Calculated properties

PBEsol on r²SCAN geometries run on Os in P63/mmc, Fe migration by the vacancy mechanism, on Os's site, paired with a vacancy of Os (remark: the same calculation in r2SCAN missed its lab check on differences between solutes) finished: activation energy for diffusion including vacancy formation, thermal equilibrium vacancies = 6.39 eV, diffusion activation energy at constant vacancy concentration = 2.91 eV
B3LYP-D4/C-PCM run on third intermediate in breaking the Si-O bond of the SiO2 model cluster Si(OH)3-OSi(OH)3 with HF in water, 1 further explicit water, etchant at 1 mol/L, associative path; at this point: adduct finished: r(Si–O_leaving) = 1.992 Å, Si-F bond length (entering group) = 1.674 Å, angle between the newly formed bond and the leaving-group bond = 177 degrees
r²SCAN+rVV10 run on p(2×2)-O on Ru(0001) at a quarter monolayer in hcp hollows, band of the antisymmetric deformation of CH3 bonded to three Ru (the higher in wavenumber of 2 such; one mode per cell) at the reacting site after the step AlMe3 → AlMe2* + Me*, lateral cell size 1.0 nm² (remark: such values missed their lab check in r2SCAN+rVV10; the product may have lower forms) finished: harmonic normal-mode frequency = 1421 cm^-1, harmonic frequency with H replaced by D = 1028 cm^-1
RPBE on r²SCAN+rVV10 geometries run on tetragonal (P4mm) KNbO3(001) sandwiched between SrO-terminated SrNbO3(001) electrodes under short-circuit conditions, 17 cation planes thick, ending in NbO2, cubic perovskite SrNbO3 strained to fit the film, started as one domain, polarity named as it started (remark: not checked against measurements; the film split into two opposed domains, so its polarization and field are only means; sensitive to the k-mesh; carriers spilled into the film in r2SCAN+rVV10, so barriers and fields reflect a pinned band edge, not the interface; rough, as the potential in the film isn't linear) finished: out-of-plane electric field in the film (negative when opposite to the polarization) = 0.3 MV/cm